Calculated properties

ωB97M-V//ωB97X-D3(BJ) run on gas-phase dissociative electron attachment e⁻ + BMe2(NC4H8) → BMe2 + NC4H8⁻, ligand: pyrrolidino (remark: not checked against measurements) finished: thermodynamic energy threshold E_thr at 0 K = 4.86 eV
rev-vdW-DF2 run on cyclo[C(CH₃)(SiCl₃)CHCHCHCH]* splitting into (MeCp)* and SiCl₃* on ScSi(010) (Sc/Si termination, axes c < a < b) (remark: this method missed its lab check; the path may rise further; the barrier may be far too high, as the path may not begin at the reactant's lowest pose; only an estimate, as no saddle converged) finished: intrinsic activation energy of the surface step, from the adsorbed reactant = 0.26 eV, transition-state energy relative to the gas-phase reactant = -1.22 eV
DFT (r2SCAN) run on Sn replacing Ti at the (113) twin boundary in C54-phase TiSi₂, minimum-energy site, area per solute 0.72 nm², a < b < c convention finished: nearest Si neighbour distance from the Sn solute = 2.72 Å, nearest Ti neighbour distance from the Sn solute = 2.83 Å, Bader charge of the Sn solute = 0.16 e, Voronoi volume of the Sn solute = 18.6 Å3
HISS run on an O vacancy near the interface of amorphous ZrO2 on amorphous Al2O3, 2.0 Å into the amorphous ZrO2 from interface 1, at a site bonded to 3 Zr, Fermi level at the VBM of amorphous ZrO2, against O2 molecules (remark: one site in one model; not converged with the cell's size; not checked against measurements) finished: E_f (q = -1) = 11.94 eV, E_f (q = -2) = 17.43 eV